{"formula": "4H-silicon carbide", "case": "oxygen interstitial defect, spin magnetic moments of 1 and 0 μB in charge states +1 and 0, respectively, metastable in charge state 0", "xc": "HISS", "remark": "such values missed their lab check", "vertical emission energy for radiative electron capture at charge state +1 [eV]": 1.30, "vertical photoionization energy for hole emission from charge state +1 [eV]": 2.38}
{"formula": "InGaZnO4 in a low-density amorphous state at 4.75 g/cm³", "case": "Ga atom (bonded to 4 O; 2.68 Å from the defect) at an O vacancy (charge +2; the missing O was bonded to 2 In and 1 Ga; nearest metals In at 2.1 Å, In at 2.3 Å, Ga at 2.7 Å, Ga at 3.3 Å and Ga at 3.9 Å)", "xc": "HSE06 on r²SCAN geometries", "remark": "such values missed their lab check; a learned potential made the glass", "quadrupole interaction constant C_Q of the ⁷¹Ga nucleus [MHz]": 14.5}
{"formula": "P42/nmc tetragonal Hf0.5Zr0.5O2, Sc on 18.8% of cation sites, compensating O vacancies on 4.69% of O sites", "case": "cell and ions relaxed to zero stress, single Hf13Zr13Sc6O61 SQS cell", "xc": "DFT (PBEsol)", "remark": "the same calculation in r2SCAN+rVV10 missed its lab check; the tetragonal cell is distorted, and is tetragonal only on average; nearer to cubic than to tetragonal", "mean static dielectric constant at fixed strain": 33.3, "smallest principal component of the clamped static dielectric tensor": 27.5, "intermediate principal component of the static permittivity tensor (clamped)": 32.5, "highest principal component of the static clamped-strain permittivity": 39.9}
{"formula": "H interstitial near the m-HfO2(001)/a-SiO2 interface", "case": "in m-HfO2, 4.7 Å from interface 1, coordinated to 1 O for q = +1 and 3 Hf for q = -1", "xc": "HSE06 hybrid DFT", "remark": "one site in one model; this method missed its lab check; includes rebonding", "ΔQ = (Σ mi ΔR_i²)^½ between charge states +1 and -1 [amu^½ Å]": 6.7}
{"formula": "unsupported 2-cation-layer HfO2 (-111) slab cleaved from the monoclinic P21/c phase", "case": "4 O per face in a 44 Å² surface unit cell, each replaced with 2 F", "xc": "r²SCAN+rVV10", "remark": "not checked against measurements; it may have no barrier to the lower form; only metastable", "average bond length in cation layer 1 from the surface (averaged over both surfaces) [Å]": 2.078}
{"formula": "H on O's site in a stack of amorphous Al2O3 between Mo(110) electrodes", "case": "interface 1, 0.9 Å from the electrode's outermost plane, site bonded to 1 Al and 3 Mo, 8.9×10¹³ /cm²", "xc": "LAK", "remark": "one site in one model; the defect moves or rebonds away from this site", "electrons donated by the defect to the electrode (Bader)": 0.35, "Bader charge of the H atom [e]": -0.58}
{"formula": "clean GaAs(001)-c(4×4)α", "case": "reaction AsH3(g) → AsH2* + H* (dissociative adsorption; AsH2 goes to the Ga atom and H to the As atom) at the two atoms of one dimer (bare Ga and bare As), the dimer is the middle one of its block, 1.28 nm² cell", "xc": "r²SCAN+rVV10", "remark": "this method missed its lab check on barriers", "activation barrier from the adsorbed state [eV]": 1.18, "transition-state energy relative to the separated reactants [eV]": 0.53, "barrier for the reverse reaction [eV]": 1.19}
{"formula": "NH2NH* → NHNH* + H* on Ru(0001)", "xc": "rev-vdW-DF2", "remark": "this method missed its lab check", "forward barrier Ea,fwd, referenced to the adsorbed reactant [eV]": 1.23}